Computed values

## CaMn3Fe3P4 (P-6m2)
PBE results
crystallographic density D_x: 6.06 g/cm^3
signed distance to the hull of all other phases (positive above): 58 meV atom⁻¹
E_coh per atom: 4.47 eV per atom
N(E_F): 0.61 per eV per atom

## tulameenite (FePt2Cu)
r2SCAN results
average volume per atom: 13.7 Å³ per atom